{"formula": "(001) face-centered cubic nickel surface", "case": "thickness t = 12.1 Å", "xc": "PBEsol", "surface energy σ [J m-2]": 2.62, "measured": "Ni (Fm-3m): mean surface energy = 2.28 J/m² (crystal-vapor)"}
{"formula": "(0001) Ir2RuY4 surface", "sg": "R-3m, rhombohedral", "case": "thickness t = 15.5 Å", "xc": "HSE06", "remark": "doubtful: it includes the strain energy of another functional's geometry", "surface energy σ [J m-2]": 0.89}
{"formula": "(100) SnAg2Te3 surface", "sg": "Cmc2_1, orthorhombic", "case": "thickness t = 13.5 Å", "xc": "PBEsol", "surface energy σ [J m-2]": 0.19}
{"formula": "(010) Cd2BaCs2O4 surface", "sg": "C2/m, monoclinic", "case": "thickness t = 4.0 Å", "xc": "SevenNet-l3i5 (machine-learned potential)", "surface energy σ [J m-2]": 0.26}
{"formula": "(110) CuCo4Ti5 surface", "sg": "P4/mmm, tetragonal", "case": "thickness t = 8.3 Å", "xc": "r²SCAN+rVV10", "remark": "doubtful", "surface energy σ [J m-2]": 2.40}
{"formula": "(11-20) SnInTi4C2 surface", "sg": "P-6m2, hexagonal", "case": "thickness t = 6.2 Å", "xc": "HSE12s", "remark": "doubtful: it includes the strain energy of another functional's geometry", "surface energy σ [J m-2]": 2.33}
{"formula": "(001) TaGe surface", "sg": "P2_13, cubic", "case": "thickness t = 5.1 Å", "xc": "HSE12", "remark": "doubtful: it includes the strain energy of another functional's geometry", "surface energy σ [J m-2]": 2.08}
{"formula": "(11-20) NbTa2VC4 surface", "sg": "R3m, rhombohedral", "case": "thickness t = 6.2 Å", "xc": "HISS", "remark": "doubtful: it includes the strain energy of another functional's geometry", "surface energy σ [J m-2]": 3.53}
{"formula": "(110) CrGeO4 surface", "sg": "I4_1md, tetragonal", "case": "thickness t = 6.6 Å", "xc": "BEEF-vdW", "remark": "doubtful: it includes the strain energy of another functional's geometry", "surface energy σ [J m-2]": 0.97}
{"formula": "(110) SnAu surface", "sg": "P4/mmm, tetragonal", "case": "thickness t = 14.6 Å", "xc": "PBEsol", "surface energy σ [J m-2]": 0.53}
{"formula": "(010) Ga2S2Te surface", "sg": "Cc, monoclinic", "case": "thickness t = 13.9 Å", "xc": "r²SCAN+D4", "surface energy σ [J m-2]": 0.69}
{"formula": "(10-10) Pt2SrGe surface", "sg": "P6_3/mmc, hexagonal", "case": "thickness t = 7.5 Å", "xc": "PET-MAD-S 1.6 (machine-learned potential)", "surface energy σ [J m-2]": 1.33}